Compound	Space group	Method	Average distance from Te to its 3 nearest neighbors [Å]
TiSn2S2Te4	C2/m, no. 12	r²SCAN+D3(BJ)	2.855